Simulation summary

aluminum nitride, point defect Nᵢ, net magnetization 1 μB (q = 0), 0 μB (q = -1) by r²SCAN (remark: such values missed their lab check) → emission width at 0 K (hole capture at charge -1) 0.48 eV